Computed values

Task: estimate the r²SCAN+U result for AlCu3In2O6 (No. 193) (temperature: 300, grain: 50).
Answer: r2SCAN+U Boltzmann-transport lattice thermal conductivity κ_l along the highest-κ direction at 300 K 20.01 W m⁻¹ K⁻¹, average lattice thermal conductivity of the isotopically pure crystal at 300 K (BTE, r2SCAN+U) 18.49 W m⁻¹ K⁻¹, four-phonon contribution to the total scattering rate of heat-carrying phonons at 300 K (BTE, r2SCAN+U) 16.1 %, phonon mean free path at 50% cumulative lattice thermal conductivity at 300 K (BTE, r2SCAN+U) 120.4 nm, BTE-calculated LTC along the a axis at 300 K using r2SCAN+U 17.38 W m⁻¹ K⁻¹ and b-axis lattice thermal conductivity κ_l at T = 300 K from Boltzmann transport theory at the r²SCAN+U level 17.38 W m⁻¹ K⁻¹